[B2GP-PLYP-D3(BJ)//ωB97X-D3(BJ)] gas-phase dissociative electron attachment e⁻ + BMe(NMe2) → B(NMe2) + CH3⁻ (remark: not checked against measurements): 0 K thermochemical threshold energy = 2.96 eV